crystal & case & theory & remark & ¹³C Fermi contact term a [MHz] & dipolar ¹³C hyperfine coupling constant T (A∥ = a$_{iso}$ + 2T) [MHz] & ∫(ρ↑ − ρ↓) dV over the atom's Voronoi cell [electrons] \\
\hline
3C-SiC & Au at the Si position (AuSi), 3C polytype, charge +1, spin 1, about C1 symmetry, nucleus: C with 3 Si at 1.86 to 1.89 Å and 1 Au at 2.11 Å, 3.46 Å from the atom with the most spin & PBEsol on HSE06 geometries & the ground state is unsure & 8.83 & 10.7 & 0.255 \\